## NiAl2S4 (space group P-3m1)
r²SCAN+rVV10 results
spin-spiral energy gain over the lowest collinear state: 1.5 meV per magnetic atom
twist rate of the spin spiral: 246 ° per nm
spin-spiral period length 2π/q: 15 Å
canting angle from collinear alignment of the spin spiral's closest spins that rotate relative to each other: 89 degrees

## monoclinic CuO (space group C2/c)
r²SCAN+U results
spin-spiral energy gain over the lowest collinear state: 0.0 meV per magnetic atom
twist rate of the spin spiral: 0 ° per nm
canting angle from collinear alignment of the spin spiral's closest spins that rotate relative to each other: 0.00 degrees